Calculated properties

* PbZnSeTe (Fmmm), at 4 GPa: DFT (PBE) calculated bandgap energy 0.00 eV
* Al3PAs2 (P3m1): PBE0 calculated bandgap energy 2.75 eV
* TiSnSi2O8 (P3): GW (G0W0 from PBE) calculated bandgap energy 6.43 eV
* scandium lutetium aluminum oxide Sc2LuAlO6 (P-6m2), -3% uniaxial strain along [0001]: r2SCAN meta-GGA calculated bandgap energy 4.01 eV